First-principles data

Task: estimate the DFT-r2SCAN result for cubic PdAl₂ (Fm3̄m).
Answer: B_0 121 GPa